DFT results

With r²SCAN molecular dynamics, we obtain for the recoil ejection of HfF from the surface of F-exchanged hydroxylated monoclinic HfO₂(-111) slab with 2.3 terminal and 2.3 bridging OH nm⁻² and 3.1 F nm⁻² in place of OH (kick along the outward normal to the entire HfF group with the ligands it shares with neighbours, 6 Hf–O and 1 F–Hf surface bonds, Hf 2.01 Å beneath the top atom, cell area 1.31 nm², 0 K) (remark: not checked against measurements) an estimated outward kinetic energy Ek retained by HfFO(OH) after ejection by a recoil of 20.96 eV of 0.67 eV, an estimated outward kinetic energy Ek retained by HfFO(OH) after ejection by a recoil of 23.25 eV of 2.13 eV, an estimated outward kinetic energy Ek retained by HfFO(OH) after ejection by a recoil of 30.02 eV of 5.18 eV and an estimated outward kinetic energy Ek retained by HfFO(OH) after ejection by a recoil of 33.65 eV of 5.74 eV.